Computed values

| Compound | Space group | System | Functional | Remark | Result |
|---|---|---|---|---|---|
| Rb$_{2}$CaMgAs$_{2}$ | P$\bar{4}$m2 | - | LDA | - | E$_{f}$ -0.89 eV per atom |
| hexagonal diamond tin | P6$_{3}$/mmc | - | vdW-DF2 | - | average DOS within approximately ±0.2 eV of the Fermi level 0.114 states/eV per atom |
| Ta$_{4}$RhCu | Cmmm | - | PBEsol | - | average DOS within approximately ±0.2 eV of the Fermi level 0.967 states/eV per atom |
| BeNa2SiSe4 | I-4 | - | r²SCAN | - | V/N 23.5 Å³/atom |
| ordered Sn$_{0.375}$Si$_{0.125}$Ge$_{0.5}$ | Cm | uniaxial strain ∥ [001]: -3% | PET-OMat-S (machine-learned potential) | - | V/N 27.6 Å³/atom |
| ordered Cs$_{0.25}$K$_{0.75}$H | I4/mmm | - | r2SCAN+D3(BJ) | - | static dielectric constant κ 10.2 |
| GaAl4As5 | R3m | - | r2SCAN+D3(BJ) | - | calculated smallest direct gap 1.835 eV |
| NaCl-type gallium antimonide | - | - | HSE06 | - | average DOS within approximately ±0.2 eV of the Fermi level 0.498 states/eV per atom; average Fermi velocity 12.43 10⁵ m/s |
| GaAlSe$_{3}$ | R32 | - | PET-OMAD-S (machine-learned potential) | - | E$_{f}$ -0.59 eV per atom |
| RbAgS | P$\bar{6}$m2 | - | B3PW91 | - | calculated band-gap energy 1.57 eV |
| InGa4PBi4 | R3m | on the lattice of InGa4PSb4 | HSE06 | - | average DOS within approximately ±0.2 eV of the Fermi level 0.067 states/eV per atom |
| Ti$_{5}$MoN$_{6}$ | P$\bar{3}$m1 | - | PBEsol | - | E$_{f}$ -1.66 eV per atom |
| BaCdPb | P6$_{3}$/mmc | - | HSE06 | - | elastic stiffness coefficient c$_{44}$ 21.11 GPa; Poisson's ratio (Hill) 0.195; longitudinal acoustic velocity (polycrystalline average) 2.857 km/s; polycrystalline transverse sound velocity 1.758 km/s; Debye temperature (elastic) 175.0 K |
| cesium strontium bromide | Pnma | - | PET-OMat-S (machine-learned potential) | without LO-TO splitting | maximum zone-center phonon frequency (no LO-TO splitting) 171 1/cm |
| Mg$_{7}$Se$_{2}$Te$_{5}$ | R3m | under +1.8% shear between [11$\bar{2}$0] and [0001] | r²SCAN | - | strain-induced change in total energy 0.395 meV atom⁻¹; σ$_{shear}$ 0.223 GPa |
| Cd4S3Se | I4/mmm | - | MACE-MPA-0 (machine-learned potential) | - | minimum optical phonon frequency ω$_{min}$ at the Γ point (imaginary modes negative) 44.97 1/cm |